## rubidium cadmium bromide (RbCdBr3) in #221
r²SCAN+rVV10 results
magnetization M: 0.00 Bohr magnetons per atom

## CdSiN2 in #33
HSE06 hybrid DFT results
calculated minimum vertical gap between the valence and conduction bands: 3.35 eV

## Sr3Ag2Zn4Ge6 in #139
r2SCAN meta-GGA results
ΔEf: -0.41 eV/atom

## magnesium indium selenide (MgIn2Se4) in #166
DFT (PBE) results
ΔEf: -0.75 eV/atom